First-principles data

Compound	Case	Theory	Shortest O–Ti bond [Å]	Maximum O–Ti bond length [Å]
bare (101) surface of anatase TiO2	surface O atom (bonded to 3 Ti; 1.4 Å below the surface's top heavy atom; one of 6 alike)	r2SCAN+rVV10	1.93	2.03